Calculated properties

Crystal & Space group & Theory & Result \\
\hline
NdPt4In & F-43m & DFT-r2SCAN & Im ε$_{inter}$ at ħω = 0.5 eV 56; Im ε$_{inter}$ at ħω = 0.75 eV 56; Im ε$_{inter}$ at ħω = 1 eV 26; Im ε$_{inter}$ at ħω = 1.25 eV 34; Im ε$_{inter}$ at ħω = 1.5 eV 23; Im ε$_{inter}$ at ħω = 2 eV 29 \\
Mo$_{2}$Nb$_{3}$Rh & #123 & DFT-r2SCAN & Im ε$_{inter}$ at ħω = 0.5 eV 78; Im ε$_{inter}$ at ħω = 0.75 eV 70; Im ε$_{inter}$ at ħω = 1 eV 60; Im ε$_{inter}$ at ħω = 1.25 eV 53; Im ε$_{inter}$ at ħω = 1.5 eV 61; Im ε$_{inter}$ at ħω = 2 eV 40 \\
Au$_{3}$Bi$_{3}$Sr & #176 & r²SCAN+rVV10 & Im ε$_{inter}$ at ħω = 3 eV 14; Im ε$_{inter}$ at ħω = 5 eV 6.0 \\
Ga$_{4}$PdRuY$_{2}$ & #38 & DFT-r2SCAN & Im ε$_{inter}$ at ħω = 0.5 eV 88; Im ε$_{inter}$ at ħω = 0.75 eV 34; Im ε$_{inter}$ at ħω = 1 eV 27; Im ε$_{inter}$ at ħω = 1.25 eV 25; Im ε$_{inter}$ at ħω = 1.5 eV 22; Im ε$_{inter}$ at ħω = 2 eV 16 \\
Ge$_{2}$PtRhZn$_{4}$ & #187 & DFT-r2SCAN & Im ε$_{inter}$ at ħω = 3 eV 13; Im ε$_{inter}$ at ħω = 5 eV 11 \\
Sr3Pa2ZrN6 & C2/m & DFT-r2SCAN & Im ε$_{inter}$ at ħω = 3 eV 3.7; Im ε$_{inter}$ at ħω = 5 eV 6.5 \\
AgPdPtSc & #47 & DFT-r2SCAN & Im ε$_{inter}$ at ħω = 3 eV 15; Im ε$_{inter}$ at ħω = 5 eV 7.9 \\
bct In & - & DFT-r2SCAN & Im ε$_{inter}$ at ħω = 3 eV 4.2; Im ε$_{inter}$ at ħω = 5 eV 0.87 \\
Sc6Rh5Pd & Immm & DFT-r2SCAN & Im ε$_{inter}$ at ħω = 0.5 eV 74; Im ε$_{inter}$ at ħω = 0.75 eV 37; Im ε$_{inter}$ at ħω = 1 eV 25; Im ε$_{inter}$ at ħω = 1.25 eV 20; Im ε$_{inter}$ at ħω = 1.5 eV 15; Im ε$_{inter}$ at ħω = 2 eV 10 \\
B$_{2}$CrFe & #26 & DFT-r2SCAN & Im ε$_{inter}$ at ħω = 0.5 eV 36; Im ε$_{inter}$ at ħω = 0.75 eV 43; Im ε$_{inter}$ at ħω = 1 eV 40; Im ε$_{inter}$ at ħω = 1.25 eV 37; Im ε$_{inter}$ at ħω = 1.5 eV 30; Im ε$_{inter}$ at ħω = 2 eV 24 \\
AlBaMg$_{11}$ & #12 & DFT-r2SCAN & Im ε$_{inter}$ at ħω = 0.5 eV 120; Im ε$_{inter}$ at ħω = 0.75 eV 81; Im ε$_{inter}$ at ħω = 1 eV 62; Im ε$_{inter}$ at ħω = 1.25 eV 54; Im ε$_{inter}$ at ħω = 1.5 eV 39; Im ε$_{inter}$ at ħω = 2 eV 17 \\
ordered BaPd$_{3}$Ga$_{0.5}$Al$_{0.5}$ & #166 & DFT-r2SCAN & Im ε$_{inter}$ at ħω = 0.5 eV 56; Im ε$_{inter}$ at ħω = 0.75 eV 62; Im ε$_{inter}$ at ħω = 1 eV 34; Im ε$_{inter}$ at ħω = 1.25 eV 33; Im ε$_{inter}$ at ħω = 1.5 eV 30; Im ε$_{inter}$ at ħω = 2 eV 14 \\
Ag$_{2}$Al$_{5}$La & #71 & DFT-r2SCAN & Im ε$_{inter}$ at ħω = 0.5 eV 44; Im ε$_{inter}$ at ħω = 0.75 eV 41; Im ε$_{inter}$ at ħω = 1 eV 40; Im ε$_{inter}$ at ħω = 1.25 eV 32; Im ε$_{inter}$ at ħω = 1.5 eV 33; Im ε$_{inter}$ at ħω = 2 eV 34 \\
AgBa$_{6}$Pd$_{2}$ & #162 & DFT-r2SCAN & Im ε$_{inter}$ at ħω = 3 eV 5.0; Im ε$_{inter}$ at ħω = 5 eV 2.2 \\
AlPd$_{6}$Sc$_{2}$ & #166 & DFT-r2SCAN & Im ε$_{inter}$ at ħω = 0.5 eV 25; Im ε$_{inter}$ at ħω = 0.75 eV 25; Im ε$_{inter}$ at ħω = 1 eV 19; Im ε$_{inter}$ at ħω = 1.25 eV 24; Im ε$_{inter}$ at ħω = 1.5 eV 24; Im ε$_{inter}$ at ħω = 2 eV 25 \\
Ba$_{2}$In$_{2}$Zn$_{3}$ & #12 & DFT-r2SCAN & Im ε$_{inter}$ at ħω = 0.5 eV 61; Im ε$_{inter}$ at ħω = 0.75 eV 31; Im ε$_{inter}$ at ħω = 1 eV 28; Im ε$_{inter}$ at ħω = 1.25 eV 22; Im ε$_{inter}$ at ħω = 1.5 eV 19; Im ε$_{inter}$ at ħω = 2 eV 11 \\